crystal	system	functional	result
gas-phase oxygen transfer Ru(cymene) + N2O → RuO(cymene) + N2	cymene: p-cymene	ωB97M-V//ωB97X-D3(BJ) (ωB97X-V for some structures)	κ_Eckart at 100 °C for the highest TS on the triplet path 1; κ_Eckart at 200 °C for the highest TS on the triplet path 1; κ_Eckart at 300 °C for the highest TS on the triplet path 1; κ_Eckart at 400 °C for the highest TS on the triplet path 1
gas-phase formation of Mo(CH3O)2Cl3 and HCl from Mo(CH3O)Cl4 and CH3OH by protonolysis	-	ωB97M-V//ωB97X-D3(BJ)	ratio of the Eckart tunneling-corrected to the uncorrected rate constant for the highest TS at 100 °C 1; ratio of the Eckart tunneling-corrected to the uncorrected rate constant for the highest TS at 200 °C 1; ratio of the Eckart tunneling-corrected to the uncorrected rate constant for the highest TS at 300 °C 1; ratio of the Eckart tunneling-corrected to the uncorrected rate constant for the highest TS at 400 °C 1